{"formula": "GeNi2Sc2", "sg": "No. 71", "case": "biaxially strained by +1% in the (010) plane", "xc": "PBEsol", "density of electronic states g(E) within roughly 0.2 eV on either side of the Fermi level [states/eV per atom]": 0.761, "energy difference ΔE with respect to the unstrained lattice [meV atom⁻¹]": 2.097, "mean in-plane stress σ∥ (positive = tensile) [GPa]": 2.203}
{"formula": "SrRhGa", "sg": "P4/nmm", "case": "+0.75% biaxial strain in the (001) plane", "xc": "HISS", "density of electronic states g(E) within roughly 0.2 eV on either side of the Fermi level [states/eV per atom]": 0.131, "energy difference ΔE with respect to the unstrained lattice [meV atom⁻¹]": 1.233, "mean in-plane stress σ∥ (positive = tensile) [GPa]": 1.052}
{"formula": "Cu2Ir2Pd", "sg": "No. 166", "xc": "r2SCAN+SOC", "density of electronic states g(E) within roughly 0.2 eV on either side of the Fermi level [states/eV per atom]": 0.740}
{"formula": "Hf4FeNi", "sg": "P4/mmm", "xc": "AM05", "density of electronic states g(E) within roughly 0.2 eV on either side of the Fermi level [states/eV per atom]": 1.075}
{"formula": "AlCr2Mn3", "sg": "No. 123", "case": "biaxially strained by -1.5% in the (001) plane", "xc": "HSE06", "density of electronic states g(E) within roughly 0.2 eV on either side of the Fermi level [states/eV per atom]": 0.250, "energy difference ΔE with respect to the unstrained lattice [meV atom⁻¹]": 9.738, "mean in-plane stress σ∥ (positive = tensile) [GPa]": -9.398}
{"formula": "Ni2Pt7", "sg": "No. 162", "xc": "PBEsol", "density of electronic states g(E) within roughly 0.2 eV on either side of the Fermi level [states/eV per atom]": 1.586, "spin polarization ratio near the Fermi energy [%]": -40.17, "largest atomic spin magnetic moment [μB]": 0.873}
{"formula": "BCo2Ga2La", "sg": "No. 123", "case": "shear strain of +1.12% between the [100] and [001] directions", "xc": "PBEsol", "density of electronic states g(E) within roughly 0.2 eV on either side of the Fermi level [states/eV per atom]": 0.563, "spin polarization ratio near the Fermi energy [%]": 24.97, "largest atomic spin magnetic moment [μB]": 0.647, "energy difference ΔE with respect to the unstrained lattice [meV atom⁻¹]": 0.524, "shear stress [GPa]": 1.021}
{"formula": "SV", "sg": "No. 187", "case": "constrained to the TiS lattice", "xc": "TPSS", "density of electronic states g(E) within roughly 0.2 eV on either side of the Fermi level [states/eV per atom]": 0.966, "mean Fermi speed [10⁵ m/s]": 2.900}
{"formula": "F3Ni", "sg": "No. 167", "case": "constrained to the PdF3 lattice", "xc": "PBEsol", "density of electronic states g(E) within roughly 0.2 eV on either side of the Fermi level [states/eV per atom]": 0.582, "largest atomic spin magnetic moment [μB]": 0.864}
{"formula": "CsF6HgK", "sg": "No. 156", "case": "constrained to the CsRbHgF6 lattice", "xc": "PBEsol", "remark": "doubtful: the average over energy may be far from the value at the Fermi level itself, and can even change the other way", "density of electronic states g(E) within roughly 0.2 eV on either side of the Fermi level [states/eV per atom]": 1.014}
{"formula": "SSe3SnV", "sg": "No. 8", "case": "constrained to the ZrSnSSe3 lattice", "xc": "r2SCAN+rVV10", "density of electronic states g(E) within roughly 0.2 eV on either side of the Fermi level [states/eV per atom]": 0.341, "spin polarization ratio near the Fermi energy [%]": 92.72, "largest atomic spin magnetic moment [μB]": 1.521}
{"formula": "As2Cd2Ge2P2PbSn", "sg": "No. 1", "case": "biaxially strained by +1.6% in the (100) plane", "xc": "r2SCAN-L", "density of electronic states g(E) within roughly 0.2 eV on either side of the Fermi level [states/eV per atom]": 0.084}
{"formula": "Zr2AuB2", "sg": "Cmmm", "xc": "LDA", "density of electronic states g(E) within roughly 0.2 eV on either side of the Fermi level [states/eV per atom]": 0.518}
{"formula": "HfN2Ta", "sg": "No. 164", "xc": "optB88-vdW", "density of electronic states g(E) within roughly 0.2 eV on either side of the Fermi level [states/eV per atom]": 0.420, "mean Fermi speed [10⁵ m/s]": 4.733}
{"formula": "Cd3PbSe4", "sg": "No. 47", "case": "constrained to the Ca3PbSe4 lattice", "xc": "PBEsol", "density of electronic states g(E) within roughly 0.2 eV on either side of the Fermi level [states/eV per atom]": 0.137}
{"formula": "BaMg4Pb2Si", "sg": "P4/mmm", "xc": "LDA (VWN)+SOC", "density of electronic states g(E) within roughly 0.2 eV on either side of the Fermi level [states/eV per atom]": 0.348}